DFT results

1. BaNiSi (space group P4/nmm): HSE computed band gap E_g 0.00 eV
2. tetragonal Ba4AuZn (space group P4/mmm, No. 123): r2SCAN+rVV10 bandwidth of hyperbolic dispersion 0.00 eV, mean imaginary part of the interband dielectric function from 800 to 2500 nm 24
3. MgCoSn4 (space group I4/mcm): r²SCAN elastic constant C11 120 GPa, elastic constant C12 28.3 GPa, elastic constant C13 49.6 GPa, elastic constant C33 86.9 GPa, elastic constant C44 20.3 GPa, elastic constant C66 37.2 GPa
4. orthorhombic Sc3Cu2Ga3 (space group Cmcm, No. 63): r²SCAN mean atoms-in-molecules (AIM) charge on Sc 1.55 e, mean atoms-in-molecules (AIM) charge on Cu -0.92 e, mean atoms-in-molecules (AIM) charge on Ga -0.94 e
5. tetragonal Hf4TiRh5 (space group P4/mmm, No. 123): r²SCAN imaginary dielectric function ε_2 (interband only) at 3 eV 12, imaginary dielectric function ε_2 (interband only) at 5 eV 13
6. monoclinic Am5Ru2O12 (space group C2/m, No. 12): r²SCAN DOS at the Fermi level (SOC included) 0.69 per eV per atom
7. orthorhombic BaCrF5 (space group P212121, No. 19): r2SCAN+U mean atoms-in-molecules (AIM) charge on Ba 1.77 e, mean atoms-in-molecules (AIM) charge on Cr 2.04 e, mean atoms-in-molecules (AIM) charge on F -0.76 e
8. monoclinic Sr3Zn7Ga4 (space group C2/m, No. 12): r²SCAN atomic volume 20.1 A^3/atom